A single fluorine impurity atom in Ti<sub>2</sub>SiC MAX phase was studied in r²SCAN, where its C-site substitutional solution enthalpy of F equals -2.03 eV, its ΔH<sub>sol</sub>(F on C site) at saturation equals 2.53 eV and its misfit volume of substitutional fluorine on the carbon sublattice equals 0.6 Å3.